DFT results

RPBE//rev-vdW-DF2 predicts that H2(ads) on Ru(0001) precovered with cyclopentadienyl (Cp) groups at 1.3 per nm² (slab area 1.59 × 10⁻¹⁴ cm² per cell) (remark: the same calculation in rev-vdW-DF2 missed its lab check on clean surfaces; it may split as it lands; the clean surface's cell may differ in width) has a change in adsorption energy from the clean surface (positive if weaker) of 0.07 eV.